Formula & Space group & Case & Functional & Remark & Result \\
\hline
monoclinic AlAu & P2$_1$/m, monoclinic & Al self-interstitial (Al$_{\mathrm{i}}$), unit cell angle β = 92° & r2SCAN meta-GGA & not checked against measurements & effective E$_f$ of the defect in stoichiometric material at 300 °C 1.96 eV \\
low-density a-InGaZnO$_4$ (ρ = 5.53 g/cm³) & - & O atom (bonded to 3 In and 1 Zn at 2.05 to 2.15 Å), quenched structure 6, no defects & HSE06 on r2SCAN geometries & such values missed their lab check; a learned potential made the glass & ¹⁷O quadrupole coupling C_Q (eQV_zz/h) -3.09 MHz \\
InGaZnO$_4$ (space group R3m) doped with 3.1×10²¹ cm⁻³ Ti on 25% of the Ga sites & - & crystalline, Ga and Zn in distinct layers, ordered neutral dopants, lattice constants fixed at pristine r2SCAN values, SOC neglected & TASK on r2SCAN geometries & not checked against measurements; dopant states pin the Fermi level, so the carrier count is an estimate & VBM shift upon doping, with host-core alignment -0.099 eV; valence-band-edge spectral weight after doping 97 %; atom-projected weight of Ti at the valence band edge E$_V$ 0.9 %; minority-minus-majority spin splitting of the valence band maximum (VBM) 0.007 eV; conduction-band shift ΔE$_c$ relative to the undoped crystal, aligned at the host cores 0.163 eV; spectral weight retained by the conduction band edge 94 % \\
polar orthorhombic (Pca21) HfO2 with Sr on 6.25% of the cation sites and compensating vacancies on 3.12% of the O sites & - & stress-free, one quasi-random Hf30Sr2O62 cell, uniform polarization reversal with the polar and spacer layers swapping roles & HSE06 on r2SCAN+rVV10 geometries & not checked against measurements; the band's highest image may be no saddle & polarization switching barrier 60.5 meV per formula unit \\